Computed values

r2SCAN+rVV10 gives P substituting for Se beside an empty Se site in the other Se sublayer of an unsupported 2H-WSe<sub>2</sub> monolayer (remark: not checked against measurements) a binding energy (positive if they attract) (between neutral defects) of 0.17 eV. GGA-PBEsol gives Li2In [Cmcm] (r2SCAN structure, axes c < a < b) a product ρλ of resistivity and mean free path (constant mean free path, along a) of 15.9 ×10⁻¹⁶ Ω m², a product ρλ of resistivity and mean free path (constant mean free path, along b) of 21.0 ×10⁻¹⁶ Ω m², a product ρλ of resistivity and mean free path (constant mean free path, along c) of 11.8 ×10⁻¹⁶ Ω m² and a product ρλ of resistivity and mean free path (constant mean free path, from the conductivity's mean over directions) of 15.4 ×10⁻¹⁶ Ω m². RPBE//rev-vdW-DF2 predicts that the reaction Al(CH3)3Cl* + MoOCl2* → Al(CH3)2Cl* + MoO(CH3)Cl2* on Mo(110) (remark: a pose with a barely broken bond is lower; close to its periodic image, so may depend on the cell's size; a lower path, on which other bonds change too, may exist; only an estimate, as no saddle converged) has an activation barrier from the separately adsorbed reactants of 1.05 eV. rev-vdW-DF2 predicts that SiF2N(CH3)2 adsorbed on Si-terminated NiSi2(111) has a shortest bond from adsorbate N to surface Si of 2.00 Å, a shortest bond from adsorbate Si to surface Si of 2.34 Å, a C-N bond length within the adsorbate of 1.50 Å, a N-Si bond length within the adsorbate of 1.91 Å and a Si-F bond length within the adsorbate of 1.61 Å.